Task: estimate the EAM (force field) result for Ta2WMo3 (Amm2).
Answer: bulk modulus B 251 GPa

Task: estimate the r2SCAN+D3(BJ) result for a (100)-oriented chalcostibite copper antimony disulfide surface (Pnma) (film 9.2 angstroms in thickness) (remark: doubtful: it includes the strain energy of another functional's geometry).
Answer: surface energy γ 0.61 J/m2

Q: What does DFT (PBEsol) give for a Bi substitutional on Si (site 2 of 2) in α-silicon nitride (P31c) (1 out of 12)?
A: The energy of substitution is 7.83 eV.

Q: What does r2SCAN meta-GGA give for chalcopyrite BeSiAs<sub>2</sub> (I-42d)?
A: The lattice constant a is 5.338 angstrom and the lattice constant c is 10.65 angstrom.

Q: What does PET-OMat-S (machine-learned potential) give for IrPd (R-3m)?
A: The ΔH<sub>f</sub> is 0.11 eV per atom.

Q: What does DFT (PBEsol) give for a (001)-oriented C49 hafnium disilicide surface (film 5.5 angstroms in thickness)?
A: The average nearest-neighbour interatomic distance is 2.529 angstrom, the slab thickness d between the centres of the outermost atoms is 3.841 angstrom and the separation of the closest pair of atoms is 2.376 angstrom.

Task: estimate the DFT (PBE) result for Ta<sub>2</sub>NbC<sub>3</sub> (Immm).
Answer: volume 11.2 Å^3/atom

Task: estimate the WC result for SnGeSi<sub>4</sub>O<sub>12</sub> (C2) (remark: doubtful: it includes the strain energy of another functional's geometry).
Answer: ΔH<sub>mix</sub> relative to GeSi<sub>2</sub>O<sub>6</sub> (C2) and SnSi<sub>2</sub>O<sub>6</sub> (C2) 2.703 meV atom⁻¹